crystal, symmetry, system, method, remark, result
AlInO3, R3m, -, DFT-PBEsol, -, mean atomic volume 10.9 A^3/atom
LuAt3, Cmcm, -, mTASK, -, calculated bandgap energy 3.28 eV
GaInSb2, R3m, -, DFT (r2SCAN), -, unit cell dimension a 4.486 Å; unit-cell parameter c 44.10 Å; density ρ 5.548 g/cm³; mean nearest-neighbour distance 2.716 Å
CMgN2, R-3m, -3% uniaxial strain along [11-20], MS1, -, total energy per atom referenced to zero strain 4.817 meV atom⁻¹; stress along the uniaxial loading direction (positive for tension) -4.353 GPa
PtAg3, P63/mmc, -, DFT-PBEsol, -, ρ(300 K) 2.7 micro-ohm cm
Br4Cs2F2Se, I4/mmm, -, r²SCAN+D3(BJ)-ATM, -, reciprocal of the direction-averaged inverse hole effective mass 1.327 m_0; maximum phonon frequency at Γ (simulation cell) 448.0 1/cm
SrRu2As2, I4/mmm, -, TPSS, -, ΔE_f -0.63 eV/atom
MoSTe, Cm, -1.5% uniaxial strain along [010], PET-OMat-S+D3(BJ) (machine-learned potential), -, mean atomic volume 20.9 A^3/atom
Al2MoPt, P4/mmm, -2% biaxial strain in the (001) plane, DFT-PBEsol, without LO-TO splitting, ω_max(Γ) 363 1/cm
C54 TiGe2, Fddd, -, LDA (VWN), -, electronic density of states near the Fermi level (within about 0.2 eV) 0.369 states/eV per atom
La3OSc, Pm-3m, -, hybrid DFT (HSE06), -, calculated bandgap energy 0.00 eV
MnPbO3, R-3, -, hybrid DFT (HSE06), doubtful: it relaxed to a cell whose proportions differ from the given one's by over 8%, mean atomic volume 17.5 A^3/atom
Br6CaK2Pb, R3, -, PET-OMAD-S (machine-learned potential), -, shear modulus (VRH average) 8.71 GPa; VRH Young's modulus 22.89 GPa; elastic stiffness constant C11 33.17 GPa; elastic stiffness constant C12 18.38 GPa; elastic stiffness constant C13 14.14 GPa; elastic stiffness constant C33 26.85 GPa
In2N4ScY, C2/m, +1.2% biaxial strain in the (001) plane, DD-PBE0, -, calculated E_g (direct) 2.768 eV
AlCaHfIr, F-43m, -, PET-OMat-S (machine-learned potential), -, ΔE_f -0.42 eV/atom
HgMg2SeTe2, Cm, on the lattice of Cd2HgSeTe2, hybrid DFT (HSE06), -, calculated bandgap energy 1.69 eV